Computed values

Compound	Space group	System	Theory	Remark	Result
intermetallic Ni2Cu	C2/c	-	HSE06	doubtful: the cells may be in different spin or electronic states, so their differences needn't come from the stated change	average DOS within approximately ±0.2 eV of the Fermi level 0.306 states/eV per atom; spin polarisation of the electronic states near the Fermi level -23.67 %; largest atomic spin magnetic moment 0.925 μB
intermetallic Sc3RuPt2	P-3m1	(10-10)-oriented surface, 7.9-Å-thick slab	r2SCAN	-	average DOS within approximately ±0.2 eV of the Fermi level 0.532 states/eV per atom
Ba2TiSe4 (barium titanium selenide)	I4/mmm	-	optB88-vdW	-	average DOS within approximately ±0.2 eV of the Fermi level 0.111 states/eV per atom
SrFeN2 (strontium iron nitride)	-	(110)-oriented film, ca. 9 Å thick, in the ordered crystal's own setting	PBEsol	-	average DOS within approximately ±0.2 eV of the Fermi level 0.628 states/eV per atom
intermetallic ZrAuGa	-	(110)-oriented film, roughly 13 Å in thickness, outermost Ga sites occupied by In	r2SCAN	-	average DOS within approximately ±0.2 eV of the Fermi level 0.602 states/eV per atom
intermetallic LaRh4Sn6	I-42m	(001)-oriented surface, 14.4-Å-thick slab	rVV10	-	average DOS within approximately ±0.2 eV of the Fermi level 0.564 states/eV per atom
Ni2GeSi	Pmc2_1	(010)-oriented surface, 11.3-Å-thick slab	PBEsol	-	average DOS within approximately ±0.2 eV of the Fermi level 0.488 states/eV per atom
InGa3AsSb3	Cm	(010)-oriented surface, 8.3-Å-thick slab	HSE06	doubtful	average DOS within approximately ±0.2 eV of the Fermi level 0.259 states/eV per atom